First-principles data

We ran DFT (PBE) on the (010) surface of TiTaSi₄ in Amm2 (3.5 Å film) and found that its vacuum work function is 4.82 eV.